Simulation summary

RPBE run on GeH4 adsorbed on the clean Rh(111) surface, coverage 1.01 per nm², reacted: split into GeH (on Rh) and 3 × H (on Rh), 3 Ge-H bonds opened finished: d_min(Ge_ads-Rh_surf) = 2.40 Å